Computed values

Compound, Space group, Case, Theory, Result, expt.
epsilon-Ag3Sn, #59, (001) plane strained biaxially by +1%, r2SCAN, a 4.869 Å; lattice parameter b 6.065 Å; lattice parameter c 5.143 Å; mass per unit volume 9.671 g/cc; mean NN distance 2.947 Å; shortest bond length from Ag to its first coordination sphere 2.945 Å, "Ag3Sn (Pmmn): a = 2.99, c = 4.81 Å (on the paper's own axes); unstrained Ag3Sn (Cu3Ti type (oP8), Pmmn): density 9.93 g/cm³"
SrAuSF, P4/nmm, -, r2SCAN, mass per unit volume 7.451 g/cc; mean NN distance 2.604 Å; a 4.058 Å; lattice parameter c 9.087 Å; average of the 4 shortest interatomic distances from the Au site 2.729 Å, -